Simulation summary

formula & space group & system & theory & remark & surface energy per unit area [J/m2] \\
\hline
orthorhombic KCuTiSe$_2$S(023) & Cmcm & - & DFT-r2SCAN & perhaps lowered by a distortion & 0.3 \\
MnGa3Nb11WO36 & P1 & (1-10) surface & DFT-r2SCAN & - & 0.7 \\
cubic Ru$_2$VGa(311) & Fm$\bar{3}$m & - & r2SCAN+rVV10 & - & 3.4 \\
monoclinic ZnBeSi$_2$N$_4$(010) & Pc & - & DFT-r2SCAN & - & 2.3 \\
Li3MgCd2Te3Br3 & Pmn21 & (010) surface & DFT-r2SCAN & - & 0.2 \\
monoclinic ZnNiP$_2$S$_6$(120) & P2$_1$ & - & r2SCAN+rVV10 & - & 0.4 \\
YMg2Au & Cmcm & (131) surface & DFT-r2SCAN & - & 1.1 \\
rhombohedral Mg$_3$SiTe(0001) & R$\bar{3}$m & - & r2SCAN+rVV10 & - & 0.1 \\
Ti2RuIr2GeSi & Cc & (221) surface & DFT-r2SCAN & may be polar & 2.1 \\
hexagonal NiCu$_8$Ge$_3$(0001) & P6$_3$ & spin-unpolarized & DFT-r2SCAN & perhaps lowered by a distortion & 1.1 \\
Cu2NiAl & F-43m & (331) surface, no spin & DFT-r2SCAN & - & 1.9 \\
Ni5CuGe3 & P63/mcm & (10-12) surface, no spin & DFT-r2SCAN & - & 1.4 \\
cubic Cu$_{24}$Al$_7$Te(211) & Pm$\bar{3}$m & - & DFT-r2SCAN & - & 1.4 \\
rhombohedral LaPaB$_4$C$_2$(0001) & R$\bar{3}$m & - & DFT-r2SCAN & - & 1.4 \\
rhombohedral BaCaMgMoO$_6$(2$\bar{1}$$\bar{1}$6) & R3 & - & DFT-r2SCAN & - & 1.2 \\
BiCoS & P213 & (100) surface, no spin & r2SCAN+rVV10 & - & 1.0 \\
rhombohedral K$_6$Bi$_2$O(10$\bar{1}$1) & R$\bar{3}$ & - & r2SCAN+rVV10 & may be polar & 0.3 \\
CoSn-type PtTl(10$\bar{1}$0) & - & - & r2SCAN+rVV10 & - & 1.1 \\
rhombohedral MgNi$_7$Sn$_4$O$_{16}$(10$\bar{1}$4) & R$\bar{3}$m & - & DFT-r2SCAN & - & 1.3 \\
tetragonal SnClF$_3$(210) & I4$_1$/a & - & DFT-r2SCAN & - & 0.1 \\
hexagonal Ti$_2$TaB$_6$(30$\bar{3}$2) & P6/mmm & - & DFT-r2SCAN & - & 2.9 \\
tetragonal Sc$_4$InN$_5$(001) & I4/m & - & DFT-r2SCAN & - & 1.2 \\
orthorhombic CuSiB$_6$(010) & Cmce & different surface termination & DFT-r2SCAN & may be polar & 1.9 \\
tetragonal ScTaAl$_2$(110) & P4/mmm & - & DFT-r2SCAN & - & 1.6 \\